Calculated properties

Q: What does PBE+U give for NaCu<sub>2</sub>CrF<sub>7</sub> (sodium copper chromium fluoride) (C2/c)?
A: The volume per atom is 13 Å³/atom.

Q: What does TPSS give for ThCr2Si2-type LaPd<sub>2</sub>As<sub>2</sub>?
A: The density of electronic states g(E) within roughly 0.2 eV on either side of the Fermi level is 0.324 states/eV per atom.